First-principles data

gamma′-Fe<sub>4</sub>N (space group Pm-3m)
functional: GGA-PBE
electronic density of states near the Fermi level (within about 0.4 eV): 1.008 states/eV per atom
spin polarization near E<sub>F</sub>: -49.65 %
highest spin magnetic moment among all atomic sites: 2.952 μB
lab value: ordered moment 2.01 μB (γ' antiperovskite, for Fe, face-centre site Fe II)